r²SCAN+rVV10 on r²SCAN geometries run on iridium [Fm-3m], decohesion at a (111) layer of yttrium atoms substituting for iridium, yttrium sheet concentration 3.91/nm², equivalent to 1 in every 4 primitive planar cells, neutral supercell, split at an interlayer distance of 2.22 Å (remark: the same calculation in r2SCAN missed its lab check) finished: change in relaxed cleavage energy per yttrium atom (energy of segregation from the crystal to the cleaved surface, negative means embrittlement) = -1.93 eV, relative change in relaxed work of separation with respect to the pure crystal = -20.5 %